Simulation summary

* monoclinic BaGeAs$_2$O$_8$ (C2/m), +1% equibiaxial strain in (001), other strain components zero: PBEsol (remark: without LO-TO splitting) maximum zone-center phonon frequency (no LO-TO splitting) 890 cm^-1
* rhombohedral Li$_2$AgBiBr$_6$ (R3), (0001)-plane biaxial strain: +1%: PBEsol (remark: without LO-TO splitting) maximum zone-center phonon frequency (no LO-TO splitting) 229 cm^-1
* Sb2CrO2Te3 (I4/mmm), on the lattice of Sb2CrO2Se3: SevenNet-0 (machine-learned potential) (remark: without LO-TO splitting) maximum zone-center phonon frequency (no LO-TO splitting) 400 cm^-1
* HfPt2O6 (P-31m): PBEsol (remark: without LO-TO splitting) maximum zone-center phonon frequency (no LO-TO splitting) 749 cm^-1
* MgO2 (Pa-3), +3% uniaxial strain along [001]: r2SCAN (remark: without LO-TO splitting) maximum zone-center phonon frequency (no LO-TO splitting) 900 cm^-1
* hexagonal LuZrZn$_6$ (P-6m2): PBEsol (remark: without LO-TO splitting) maximum zone-center phonon frequency (no LO-TO splitting) 224 cm^-1
* rhombohedral tellurium disulfide (R-3m), (0001)-plane biaxial strain: -2%: LDA (remark: without LO-TO splitting) maximum zone-center phonon frequency (no LO-TO splitting) 312 cm^-1
* hexagonal BaPtZn (P6$_3$/mmc), uniaxial strain ε = +1% along [11-20]: HSE06 (remark: without LO-TO splitting) maximum zone-center phonon frequency (no LO-TO splitting) 162 cm^-1
* Pt2Se3Te (P3m1), at 0.5 GPa: r2SCAN+D3(BJ) (remark: without LO-TO splitting) maximum zone-center phonon frequency (no LO-TO splitting) 222 cm^-1
* rhombohedral Pb$_3$MgPtTe$_5$ (R3m): PBEsol (remark: without LO-TO splitting) maximum zone-center phonon frequency (no LO-TO splitting) 209 cm^-1
* cubic Mg$_4$P$_6$N$_{12}$S (I-43m): PBEsol (remark: without LO-TO splitting) maximum zone-center phonon frequency (no LO-TO splitting) 1141 cm^-1
* Ag2ZnSnS4 (I-4), at 2 GPa: HSE06 (remark: without LO-TO splitting) maximum zone-center phonon frequency (no LO-TO splitting) 359 cm^-1